Computed values

Ni2SbPS6 (P31m, trigonal), ultrathin sheet, thickness 1 layer | r2SCAN | net moment 0.20 μB/atom
TiCo2Al (P4/mmm) | PBE | net moment 0.26 μB/atom; vs lab value: TiCo2Al (Heusler): saturation moment per atom = 0.185 μB
TiVCr2O4Cl4, ultrathin sheet | PBEsol | net moment 0.75 μB/atom
FeRu (Fd-3m, cubic), (0 0 1)-oriented surface, film 3.7 angstroms in thickness | PBEsol (remark: not the ground state) | net moment 1.40 μB/atom
marcasite FeTe2 (Pnnm), (010) surface, 9.2 Å film | PBEsol | net moment 0.31 μB/atom
AuCrO2 (R-3m, rhombohedral), (11-20)-oriented surface, film 7.6 angstroms in thickness | vdW-DF-C09 | net moment 0.75 μB/atom
Na4IrO4 (I4/m, tetragonal), (0 0 1)-oriented surface, film 7.1 angstroms in thickness | PBE (remark: doubtful) | net moment 0.33 μB/atom
TiNbN2 (P-6m2), (11-20) surface, 8.8 Å film | PBEsol | net moment 0.05 μB/atom
TiV3Pd4Si4 (Pm) | LDA | net moment 0.00 μB/atom
SnGeCr2Te6, ultrathin sheet | HSE06 | net moment 0.60 μB/atom
CoIr2 (P-3m1), (0001) surface, 19.1 Å film | PBEsol (remark: doubtful) | net moment 0.54 μB/atom
CoCuAl2, (110)-oriented slab, ca. 10 Å thick, outermost aluminum exchanged for nickel | r2SCAN | net moment 0.41 μB/atom
NiFe (P-6m2, hexagonal), (11-20)-oriented surface, film 8.6 angstroms in thickness | PBE | net moment 1.72 μB/atom
manganese disulfide (MnS2) (Fd-3m, cubic) | PBEsol | net moment 0.94 μB/atom
CoNiAl2, (110) film, about 10 Å thick | PBEsol | net moment 0.04 μB/atom
Mg2ZnCuO4 (Pm) | RPBE | net moment 0.12 μB/atom